First-principles data

unsupported (111) nanosheet comprising 8 cationic layers of orthorhombic Pca21-ZrO₂, polar axis: c, in-plane lattice: relaxed, reference area: as cut, adsorbates: none by r2SCAN+rVV10 (remark: not checked against measurements) -> spacing between cation layers 7 and 8 (counted from the polarization's positive face) 2.985 Å
unsupported (101) nanosheet comprising 8 cationic layers of orthorhombic Pca21-Hf₀.₅Zr₀.₅O₂, polarization along c, alternating Hf and Zr planes, 1 O per 37 Å² cell on each surface replaced by 2 F each by r2SCAN+rVV10 (remark: not checked against measurements; it may have no barrier to the lower form; only metastable) -> spacing between cation layers 7 and 8 (counted from the polarization's positive face) 1.669 Å
unsupported (011) nanosheet comprising 8 cationic layers of orthorhombic Pca21-HfO₂, polar axis: c, cell area: 37 Å², adsorbed H₂O: 2 per face, H⁺ moved from positive to negative face: 1 by r2SCAN+rVV10 (remark: not checked against measurements) -> spacing between cation layers 7 and 8 (counted from the polarization's positive face) 1.697 Å